| Crystal | System | Functional | Result |
|---|---|---|---|
| gaseous MoO2Cl(NEt2)⁻ | doublet, anion of: chloro(diethylamido)dioxomolybdenum | ωB97X-D3(BJ) | Hirshfeld spin density on Cl 0.07; Hirshfeld spin population ρ$_{s}$(NEt₂) 0.07 |
| gaseous MoOCl(NEtMe)⁻ | doublet, anion of: chloro(ethylmethylamido)oxomolybdenum | ωB97X-D3(BJ) | Hirshfeld spin density on Cl 0.06; Hirshfeld spin on the ethylmethylamide ligand 0.07 |
| gaseous Ru(allyl)Cl(CO)⁻ | doublet, anion of: (allyl)(carbonyl)chlororuthenium | ωB97X-D3(BJ) | Hirshfeld spin density on Cl 0.01; unpaired spin population on the carbon monoxide ligand from Hirshfeld analysis -0.02 |
| gaseous SiOClBr⁻ | doublet, anion of: bromochlorooxosilicon | ωB97X-D3(BJ) | Hirshfeld spin density on Cl 0.11; Hirshfeld spin density on Br 0.14 |